[transition-state theory on r²SCAN+rVV10] bare Co(0001) surface, tetrakis(dimethylamido)hafnium adsorbed on a full inhibitor layer of aniline (bound by aniline → C6H6N* + ½ H2; 2.0 per nm²), surface cell area 1.47 nm² (remark: not checked against measurements; the inhibitors move aside, over an unknown barrier; with estimated vibrations): Arrhenius activation energy of molecular desorption (250 °C) = 0.76 eV, log10 of the prefactor of molecular desorption in s⁻¹ (250 °C) = 19.1, log10 of the rate constant of molecular desorption in s⁻¹ (150 °C) = 10.0, log10 of the rate constant of molecular desorption in s⁻¹ (250 °C) = 11.8, log10 of the rate constant of molecular desorption in s⁻¹ (350 °C) = 12.9
[ωB97M(2)//PBE0-D3(BJ)] gas-phase reaction Al(CH3CH(CH2)CH3)2(Me-amd) → Al(CH3CH(CH2)CH2)(Me-amd) + CH3CH(CH3)CH3, Me-amd: N,N'-dimethylacetamidinate (remark: not checked against measurements): reaction enthalpy at 298 K = 91.9 kJ/mol
[optB88-vdW//rev-vdW-DF2] reaction RuCp2* → Ru(Cp)* + (Cp)* on Ru/Si-terminated CsCl-type RuSi(110) (remark: the same calculation in rev-vdW-DF2 missed its lab check; the saddle is mainly another motion than the bond's breaking): activation barrier from the adsorbed reactant = 2.17 eV, energy of the transition state relative to the gas-phase reactant = 1.50 eV
[PBEsol ΔSCF on r²SCAN+rVV10 geometries] clean C54-TiSi₂(001), surface Si atom (bonded to 2 Si and 4 Ti, and to Si of the adsorbate; 0.1 Å above the adsorbate-free surface's top heavy atom) beside intact adsorbed Si2Cl6, coverage = 0.64/nm2 (remark: its lab check passed, but had no case like this; the thin slab distorts; the surface is metastable, as it has a lower form; partly dissociated, with a bond stretched by over 18%; at best metastable, as a reacted form is lower; a bond of the surface opens): core-level Si 2p3/2 binding energy (from the Fermi level, calibrated to one measured line) = 99.60 eV, core-level Si 2p3/2 binding-energy shift (relative to the substrate's own line) = 0.45 eV
[r²SCAN] V_N near the Al₂O₃/GaN(0001) interface, d = 1.5 Å into GaN, interface 1: Ga-polar GaN(0001)/Al₂O₃ (remark: one site in one model; the defect moves or rebonds away from this site; includes a wider rearrangement of the stack; the same calculation in HSE06 missed its lab check): transition level above valence band of GaN (+3/+1) = 0.87 eV
[rev-vdW-DF2//r²SCAN+rVV10] bare Cu(111), reaction Ru(EtCp)2 → Ru(EtCp)* + EtCp* (Ru(EtCp)2 = bis(ethylcyclopentadienyl)ruthenium) at a full inhibitor layer of iodoethane (bound by EtI → C2H5* + I*; 2.7 per nm²), less one molecule per cell,, 1.48 nm² cell (remark: not checked against measurements; an unconfirmed saddle; the inhibitors move aside, over an unknown barrier): transition-state energy (relative to the separated reactants) = 1.56 eV, activation barrier (from the adsorbed state) = 2.49 eV, shift of the transition-state energy by the inhibitor (inhibited less uninhibited surface, each at its best site) = 1.46 eV
[ωB97M-V//ωB97X-D3(BJ)] gas-phase dissociative ionization e⁻ + SeH(tBu) → SeH + tBu⁺ + 2 e⁻ (remark: not checked against measurements): thermochemical threshold energy at 0 K = 9.09 eV
[B2GP-PLYP-D3(BJ)//ωB97X-D3(BJ)] gas-phase dissociation tBuBr → CH3CBrCH3 + CH3, parent molecule: tert-butyl bromide (remark: not checked against measurements): bond dissociation energy at 0 K = 3.62 eV
[r²SCAN ΔSCF] amorphous SiO₂ film with TaN(001) top and bottom electrodes and 4.0 × 10¹⁴ cm⁻² of extra oxygen, Ta atom (bonded to 5 N at 2.15 to 2.29 Å and 2 Ta at 2.73 Å; in the electrode's outer plane) in a stack (remark: atoms' shifts narrowly missed their lab check; one small model of the interface): difference of the Ta 4f binding energy from that of gaseous TaF5 (the solid's counted from the Fermi level, and the gas's from the vacuum level) = -12.00 eV, core-level Ta 4f binding-energy shift (relative to the mean line inside the electrode) = -0.19 eV
[r²SCAN] bcc tungsten, vacancy-assisted diffusion of substitutional zinc on tungsten sites, path: the lowest for long-range travel (remark: the same calculation in PBEsol missed its lab check): migration volume (positive if pressure raises the barrier) = 1.1 Å³, slope of the migration barrier with tensile biaxial strain in the (110) plane (minimum over orientations) = -82 meV/%, slope of the migration barrier with tensile biaxial strain in the (110) plane (maximum over orientations) = 35 meV/%, slope of the migration barrier with tensile strain under uniaxial stress along [100] (minimum over orientations) = -12 meV/%, slope of the migration barrier with tensile strain under uniaxial stress along [100] (maximum over orientations) = -7 meV/%
[r²SCAN] cubic diamond (carbon), substitutional phosphorus (remark: this charge state isn't settled): Bader charge of the P atom (defect charge 0) = 3.15 e
[HSE06-D3(BJ)//r²SCAN+rVV10] Si(001) surface with a 2×1 surface unit cell and H termination, reaction SiH4(g) + H* → SiH3* + H2(g) (exchange with a surface group; the molecule's Si atom gives one of its own H atoms to the leaving group, and takes the surface's) at a surface Si atom, 2.36 nm² supercell (remark: not checked against measurements): activation barrier (from the adsorbed state) = 2.47 eV, transition-state energy (relative to the separated reactants) = 2.17 eV, reverse barrier (from the adsorbed products) = 2.50 eV, overall barrier (largest rise from any state to a later one, desorption included) = 2.47 eV